Calculated properties

We ran r²SCAN on Mg$_2$MoW (P4mm, No. 99) and found that its DOS within ~0.2 eV of E$_F$ is 0.658 states/eV per atom and its Fermi-surface average of v$_F$ is 3.692 10⁵ m/s.
We ran PET-OMat-S (machine-learned potential) on Fe7Si (I4/mmm) and found that its mean atomic volume is 11.2 Å³ per atom.
When gamma AlTi (uniaxial strain ε = -0.5% along [001]) is calculated with EAM (force field), the mean atomic volume is 16.7 Å³ per atom.
We ran PBEsol on LaTa2Si2 (I4/mmm) and found that its formation energy is -0.62 eV per atom.
When MgNaRbTe$_2$ (I-4m2, No. 119) is calculated with PET-MAD-S 1.6 (machine-learned potential), the modulus of rigidity (Hill average) is 8.07 GPa, the Hill Young's modulus E$_H$ is 21.03 GPa, the C$_{11}$ is 41.59 GPa, the C$_{12}$ is 8.55 GPa, the C$_{13}$ is 7.70 GPa and the C$_{33}$ is 30.40 GPa.
When MgCdZn4P4 (C2/m) is calculated with MACE-MPA-0 (machine-learned potential), the formation energy is -0.23 eV per atom.
When CuRu$_5$W$_2$ (Amm2, No. 38) is calculated with PBEsol, the θ$_D$ from elastic constants is 459.0 K.
We ran r²SCAN on ScInGaCrO₆ (R3, #146) and found that its mean atomic volume is 10.9 Å³ per atom.
We ran rev-vdW-DF2 on VSn3Se8 (P-3m1) (-0.75% biaxial strain in the (0001) plane) and found that its lattice parameter a is 3.759 Å, its c is 24.03 Å, its mass density is 5.866 g cm⁻³, its average nearest-neighbor distance ⟨d$_{NN}$⟩ is 2.681 Å, its minimum first-shell coordination distance d$_{min}$ of Sn is 2.717 Å and its maximum distance from Sn to its first-shell neighbors is 2.719 Å.
We ran AM05 on CdZn$_5$ (Cmmm, No. 65) and found that its calculated band gap is 0.00 eV.
When B$_6$Hf$_2$V (P6/mmm, No. 191) is calculated with PET-MAD-S 1.6 (machine-learned potential), the mean atomic volume is 9.3 Å³ per atom.
When Nb$_3$Pt$_2$ (P6$_3$/mmc, No. 194) is calculated with HSE06, the DOS within ~0.2 eV of E$_F$ is 0.655 states/eV per atom.
We ran PBEsol on NiAs-type IrSn (+0.75% (11-20) biaxial strain) and found that its DOS within ~0.2 eV of E$_F$ is 0.388 states/eV per atom, its Fermi-surface average of v$_F$ is 7.867 10⁵ m/s, its strain energy per atom is 1.400 meV per atom and its ⟨σ$_∥$⟩ (tension positive) is 1.632 GPa.
When β-tetrathiafulvalene (C$_6$H$_4$S$_4$) (pressurized to 1.5 GPa) is calculated with LDA, the hole conductivity effective mass (directional harmonic mean) is 2.029 mₑ.
When BaNbP$_2$ (R-3m, No. 166) is calculated with PBEsol, the formation energy is -0.85 eV per atom.
We ran r²SCAN on CdCu$_2$S$_3$SiTe (Cm, No. 8) and found that its electron effective mass is 0.20 mₑ.